Calculated properties

formula	case	method	remark	result
product-side complex on the gas-phase ligand-exchange pathway from WOF₄ + Al(CH₃)₃ to WO(CH₃)F₃ + Al(CH₃)₂F	multiplicity: singlet	ωB97X-V	-	fluorine–aluminum interatomic distance for the additional bond joining the reactants 1.88 angstrom; Mayer bond order of the additional F–Al bond between the two reactants 0.50; Hirshfeld partial charge summed over the first reactant's atoms -0.10 e
product-side complex on the gas-phase ligand-exchange pathway from RuF₅ + AlH₃ to RuHF₄ + AlH₂F	on the quartet potential energy surface	ωB97X-V	a structure keeps a stray imaginary mode	F···Al separation in the shorter of the additional bonds joining the reactants 1.81 angstrom; F–Al Mayer bond order (shorter extra bond linking the reactants) 0.62; F···Al separation in the longer of the additional bonds joining the reactants 1.82 angstrom; F-Al Mayer bond index for the longer of the additional bonds between the reactant fragments 0.61; Hirshfeld partial charge summed over the first reactant's atoms -0.44 e; summed atomic spin populations Σρ_spin of the reactant 1 fragment 2.06